- amorphous InGaZnO4 of low density (5.24 g/cm³), Ga atom (bonded to 4 O at 1.83 to 1.90 Å), defect-free, quenched sample 8: r2SCAN with semicore states (remark: such values missed their lab check; a learned potential made the glass; the sign means little, as η is near 1) ⁷¹Ga quadrupolar coupling constant C_Q -15.5 MHz
- In-Ga-Zn oxide (amorphous, 2:3:1 metal atomic ratio), Ga atom (bonded to 4 O; 3.77 Å from the defect) at an O vacancy (charge 0; the missing O was bonded to 1 In and 2 Ga; nearest metals Ga at 1.4 Å, Ga at 1.7 Å, In at 2.3 Å, Ga at 3.5 Å and Zn at 3.6 Å): LAK on r2SCAN geometries (remark: such values missed their lab check; a learned potential made the glass) ⁷¹Ga quadrupolar coupling constant C_Q -8.8 MHz
- In-Ga-Zn oxide (amorphous, 1:1:4 metal atomic ratio), Ga atom (bonded to 4 O; 3.53 Å from the defect) at an O vacancy holding one H (charge -1; as H on metal; the missing O was bonded to 1 In and 3 Zn; nearest metals Ga at 1.5 Å, In at 1.8 Å, Zn at 2.5 Å, Zn at 2.6 Å and Zn at 3.3 Å): LAK on r2SCAN geometries (remark: such values missed their lab check; a learned potential made the glass; metals trap two of the electrons, and in HSE06 such forms are almost never as stable as charge +1) ⁷¹Ga quadrupolar coupling constant C_Q -13.1 MHz
- non-crystalline Ga2O3, Ga atom (bonded to 5 O; 2.99 Å from the defect) at interstitial H (charge -1; as a hydroxyl; nearest metals Ga at 2.2 Å, Ga at 2.7 Å, Ga at 3.0 Å, Ga at 3.2 Å and Ga at 3.3 Å): HSE06 on r2SCAN geometries (remark: such values missed their lab check; a learned potential made the glass; metals trap two of the electrons, and in HSE06 such forms are almost never as stable as charge +1; includes a lasting rearrangement of the glass) ⁷¹Ga quadrupolar coupling constant C_Q -21.2 MHz
- non-crystalline In-Ga oxide of metal composition In:Ga = 2:1, Ga atom (bonded to 5 O; 3.67 Å from the defect) at an O vacancy holding two H (charge 0; as two H on metals; the missing O was bonded to 3 In and 1 Ga; nearest metals Ga at 1.9 Å, In at 2.2 Å, In at 2.3 Å, In at 2.5 Å and In at 3.4 Å): HSE06 on r2SCAN geometries (remark: such values missed their lab check; a learned potential made the glass) ⁷¹Ga quadrupolar coupling constant C_Q 24.5 MHz
- In-Ga-Zn oxide (amorphous, 4:2:3 metal atomic ratio), Ga atom (bonded to 4 O; 3.61 Å from the defect) at interstitial H (charge -1; as H on metal; nearest metals Zn at 1.7 Å, In at 2.0 Å, Zn at 2.4 Å, Ga at 3.2 Å and In at 3.2 Å): r2SCAN meta-GGA (remark: such values missed their lab check; a learned potential made the glass; usually not the lowest form at this charge) ⁷¹Ga quadrupolar coupling constant C_Q 15.6 MHz, η (EFG) 0.52
- non-crystalline Ga-Zn oxide of metal composition Ga:Zn = 5:1, Ga atom (bonded to 5 O at 1.87 to 2.11 Å), pristine, quenched model 2: r2SCAN meta-GGA (remark: such values missed their lab check; a learned potential made the glass) ⁷¹Ga quadrupolar coupling constant C_Q 11.4 MHz, η (EFG) 0.58
- non-crystalline In-Ga oxide of metal composition In:Ga = 3:1, Ga atom (bonded to 5 O; 2.39 Å from the defect) at interstitial H (charge +1; as a hydroxyl; nearest metals Ga at 2.4 Å, In at 2.5 Å, Ga at 2.5 Å, In at 2.6 Å and In at 3.3 Å): r2SCAN meta-GGA (remark: such values missed their lab check; a learned potential made the glass) ⁷¹Ga quadrupolar coupling constant C_Q 15.4 MHz, η (EFG) 0.69
- In-Ga-Zn oxide (amorphous, 3:2:1 metal atomic ratio), Ga atom (bonded to 5 O; 3.82 Å from the defect) at an O vacancy (charge +2; the missing O was bonded to 4 In; nearest metals In at 2.4 Å, In at 2.6 Å, In at 2.6 Å, In at 2.7 Å and Ga at 3.8 Å): r2SCAN meta-GGA (remark: such values missed their lab check; a learned potential made the glass; the sign means little, as η is near 1) ⁷¹Ga quadrupolar coupling constant C_Q -20.8 MHz, η (EFG) 0.92
- In-Ga-Zn oxide (amorphous, 2:2:1 metal atomic ratio), Ga atom (bonded to 4 O at 1.82 to 2.00 Å), pristine, quenched model 5: r2SCAN with semicore states (remark: such values missed their lab check; a learned potential made the glass) ⁷¹Ga quadrupolar coupling constant C_Q 27.0 MHz
- non-crystalline In-Ga oxide of metal composition In:Ga = 1:2, Ga atom (bonded to 5 O; to 6 O without the defect; 2.40 Å from the defect) at an O vacancy holding one H (charge -1; as H on metal; the missing O was bonded to 1 In and 3 Ga; nearest metals In at 2.0 Å, Ga at 2.1 Å, Ga at 2.2 Å, Ga at 2.4 Å and Ga at 3.2 Å): r2SCAN meta-GGA (remark: such values missed their lab check; a learned potential made the glass; metals trap two of the electrons, and in HSE06 such forms are almost never as stable as charge +1) ⁷¹Ga quadrupolar coupling constant C_Q -26.1 MHz, η (EFG) 0.44
- In-Ga-Zn oxide (amorphous, 1:3:2 metal atomic ratio), Ga atom (bonded to 4 O at 1.84 to 1.89 Å), pristine, quenched model 1: LAK on r2SCAN geometries (remark: such values missed their lab check; a learned potential made the glass) ⁷¹Ga quadrupolar coupling constant C_Q -11.1 MHz
- In-Ga-Zn oxide (amorphous, 4:1:1 metal atomic ratio), Ga atom (bonded to 4 O at 1.83 to 1.89 Å), pristine, quenched model 3: r2SCAN with semicore states (remark: such values missed their lab check; a learned potential made the glass) ⁷¹Ga quadrupolar coupling constant C_Q -9.8 MHz
- amorphous In-Ga-Zn oxide (In:Ga:Zn = 1:3:6), Ga atom (bonded to 4 O; 3.03 Å from the defect) at interstitial H (charge -1; as H on metal; nearest metals Ga at 1.6 Å, In at 2.4 Å, Zn at 2.9 Å, Ga at 2.9 Å and Ga at 3.0 Å): LAK on r2SCAN geometries (remark: such values missed their lab check; a learned potential made the glass; usually not the lowest form at this charge) ⁷¹Ga quadrupolar coupling constant C_Q -28.1 MHz
- non-crystalline In-Ga oxide of metal composition In:Ga = 1:1, Ga atom (bonded to 4 O; 3.23 Å from the defect) at an O vacancy (charge 0; the missing O was bonded to 2 In and 1 Ga; nearest metals Ga at 1.5 Å, In at 1.7 Å, In at 2.7 Å, Ga at 3.1 Å and Ga at 3.2 Å): LAK on r2SCAN geometries (remark: such values missed their lab check; a learned potential made the glass) ⁷¹Ga quadrupolar coupling constant C_Q 20.3 MHz
- In-Ga-Zn oxide (amorphous, 3:1:2 metal atomic ratio), Ga atom (bonded to 4 O at 1.80 to 1.91 Å), pristine, quenched model 6: r2SCAN meta-GGA (remark: such values missed their lab check; a learned potential made the glass) ⁷¹Ga quadrupolar coupling constant C_Q 25.5 MHz, η (EFG) 0.63
- non-crystalline Ga-Zn oxide of metal composition Ga:Zn = 2:1, Ga atom (bonded to 4 O; to 5 O without the defect; 3.11 Å from the defect) at an O vacancy holding one H (charge -1; as H on metal; the missing O was bonded to 3 Ga; nearest metals Ga at 1.8 Å, Ga at 2.4 Å, Ga at 2.5 Å, Ga at 2.6 Å and Zn at 3.0 Å): LAK on r2SCAN geometries (remark: such values missed their lab check; a learned potential made the glass; metals trap two of the electrons, and in HSE06 such forms are almost never as stable as charge +1) ⁷¹Ga quadrupolar coupling constant C_Q 15.1 MHz
- In-Ga-Zn oxide (amorphous, 1:2:1 metal atomic ratio), Ga atom (with a share of the trapped electrons; neighbours O at 1.83, 1.89 and 1.91 Å; nearest metal In at 2.92 Å; 1.68 Å from the defect) at an O vacancy (charge 0; the missing O was bonded to 1 In and 2 Ga; nearest metals In at 1.6 Å, Ga at 1.7 Å, Ga at 2.9 Å, In at 3.1 Å and Zn at 3.4 Å): LAK on r2SCAN geometries (remark: such values missed their lab check; a learned potential made the glass; includes a lasting rearrangement of the glass) ⁷¹Ga quadrupolar coupling constant C_Q 20.4 MHz, η (EFG) 0.62
- In-Ga-Zn oxide (amorphous, 10:1:1 metal atomic ratio), Ga atom (bonded to 5 O; 3.70 Å from the defect) at interstitial H (charge -1; as a hydroxyl; nearest metals In at 2.6 Å, In at 2.7 Å, In at 2.7 Å, In at 2.8 Å and In at 2.9 Å): HSE06 on r2SCAN geometries (remark: such values missed their lab check; a learned potential made the glass; it may ionize in a larger cell; metals trap two of the electrons, and in HSE06 such forms are almost never as stable as charge +1) ⁷¹Ga quadrupolar coupling constant C_Q 15.5 MHz